Calculated properties

When a neutral Mg-on-Zn antisite defect in monoclinic Mg6ZnGa (C2/m) (32-atom cell, from the pure elements) is calculated with r²SCAN, the formation energy is 0.03 eV.
When orthorhombic Ti3NbMn4 (Pmmm) is calculated with HSEsol, the density of states within about 0.4 eV of the Fermi level is 0.795 states/eV per atom.
We ran PET-OMat-S (machine-learned potential) on P substituting for As (next to 4 Y and 2 Zr) in Y3ZrAs4 (Cmmm) (1 in 16) and found that its substitution energy is -0.25 eV.
When the (110) surface of tetragonal V2MnRu3 (P4/mmm) (8.5 Å film) is calculated with GGA-PBEsol (remark: not the ground state), the density of states within about 0.2 eV of the Fermi level is 1.004 states/eV per atom, the spin polarisation near the Fermi level is 11.29 % and the largest spin moment on one atom is 3.618 μB.
We ran r2SCAN+rVV10 on a neutral W interstitial in W4C3 (R-3m) (28-atom cell) and found that its density of states within about 0.4 eV of the Fermi level is 0.426 states/eV per atom.
When the (10-11) surface of hexagonal HfCo6Si6 (P6/mmm) (7.3 Å film) is calculated with HSE, the density of states within about 0.2 eV of the Fermi level is 0.358 states/eV per atom.
We ran PET-OMat-S+D3(BJ) (machine-learned potential) on triclinic CuAg3Zn2Si2S8 (P1) and found that its volume is 19.7 Å³/atom.
We ran TM on a Cr dopant on a Nb site in tetragonal NbW7 (P4/mmm) (1 in 4) (remark: doubtful: it includes the strain energy of another functional's geometry) and found that its substitution energy is 0.80 eV.
We ran optB88-vdW on the (11-20) surface of trigonal TiVN (P3m1) (5.8 Å film) and found that its magnetic moment is 0.18 μB/atom.
We ran GGA-PBEsol on a neutral Cu-on-Ag antisite in YAgCuIn (F-43m) (32-atom cell) and found that its density of states within about 0.4 eV of the Fermi level is 0.372 states/eV per atom.
When a Pt dopant on a Ru site in hexagonal Mo2Ru3Ni3 (P-6m2) (1 in 9) is calculated with r²SCAN, the density of states within about 0.4 eV of the Fermi level is 0.786 states/eV per atom.
We ran HISS on the (100) surface of tetragonal HfNb4N5 (I4/m) (14.1 Å film) and found that its density of states within about 0.2 eV of the Fermi level is 0.200 states/eV per atom.
When a Ti dopant on a W site (next to 6 V and 2 W) in cubic V3W5 (Im-3m) (1 in 20) is calculated with GGA-PBEsol, the density of states within about 0.4 eV of the Fermi level is 0.759 states/eV per atom.
When Ag substituting for Hf (8-fold site) in Hf5Ge3 (P63/mcm) (1 in 20) is calculated with PET-OMat-S (machine-learned potential), the substitution energy is 1.72 eV.
When Ba2SrIn2As4 (P-1) is calculated with r²SCAN, the lattice constant a is 4.363 Å, the lattice constant b is 7.928 Å and the lattice constant c is 8.654 Å.
We ran optPBE-vdW on a Sb dopant on a Sn site (site 1 of 2) in tetragonal Pd12AgSn3 (P4/mmm) (1 in 6) and found that its density of states within about 0.4 eV of the Fermi level is 0.679 states/eV per atom.
We ran GGA-PBEsol on the (100) surface of orthorhombic ordered In0.4Al0.6P0.4As0.6 (Imm2) (8.1 Å film) and found that its surface energy is 0.72 J/m2.
When a N dopant on an O site in rhombohedral BaB2PbO6 (R-3) (1 in 24) is calculated with r2SCAN+rVV10, the net spin moment of the cell is 1 μB and the largest spin moment on one atom is 0.525 μB.
We ran r2SCAN+SOC on neutral H at an interstitial site in tetragonal TiNbZn2 (P4/mmm) (32-atom cell) and found that its density of states within about 0.4 eV of the Fermi level is 0.587 states/eV per atom.
We ran MVS on the (100) surface of AuAl (I4/mcm) (13.1 Å film) and found that its density of states within about 0.2 eV of the Fermi level is 0.233 states/eV per atom.
We ran BLYP on a neutral Ni-site vacancy in monoclinic Ca2NiSn2 (C2/m) (30-atom cell, from the pure elements) (remark: doubtful: it includes the strain energy of another functional's geometry) and found that its formation energy is 0.74 eV.
When Fe2Pt2Cu5Ni (Pm) is calculated with EAM (force field), the bulk modulus is 147 GPa.
When triclinic ordered Hf0.5Zr4.5Ga3O (P1) (far pair) is calculated with DFT-LDA, the density of states within about 0.4 eV of the Fermi level is 0.625 states/eV per atom.
When a neutral Cl vacancy in Cs2PbPdCl6 (Fm-3m) (40-atom cell, from the pure elements) is calculated with r²SCAN, the formation energy is 1.42 eV.
We ran HSE on the (100) surface of tetragonal cesium uranate (Cs2UO4) (I4/mmm) (6.6 Å film) and found that its calculated band gap is 2.45 eV.
We ran r²SCAN on W substituting for V in VRuGa (I4mm) (1 in 9) and found that its density of states within about 0.4 eV of the Fermi level is 0.567 states/eV per atom.
When the (10-10) surface of hexagonal ZrNiGe (P63mc) (3.5 Å film) is calculated with HSEsol (remark: doubtful: it includes the strain energy of another functional's geometry), the surface energy is 2.44 J/m2.
When a neutral P vacancy in CoP2O7 (C2) (30-atom cell) is calculated with GGA-PBEsol, the density of states within about 0.4 eV of the Fermi level is 0.343 states/eV per atom, the spin polarisation near the Fermi level is -33.49 %, the net spin moment of the cell is 7.99 μB and the largest spin moment on one atom is 1.063 μB.
We ran GGA-PBEsol on HP3-silicon disulfide and found that its calculated widest gap near the Fermi level is 2.881 eV and its calculated gap between filled and empty levels is 2.881 eV.
We ran HSE on the (010) surface of CoCu3 (C2/m) (4.9 Å film) (remark: doubtful: it includes the strain energy of another functional's geometry) and found that its surface energy is 1.54 J/m2.
We ran GGA-PBEsol on the (10-10) surface of rhombohedral Sc3O (R-3c) (6.4 Å film) and found that its density of states within about 0.2 eV of the Fermi level is 1.181 states/eV per atom.
When a neutral Cl vacancy (next to 1 Mn) in Cs2CuMnCl6 (I4/mmm) (30-atom cell) is calculated with PBEsol+DMFT, the largest lasting moment of a d shell in the paramagnet is 4.827 μB and the largest instantaneous moment of a d shell is 4.844 μB.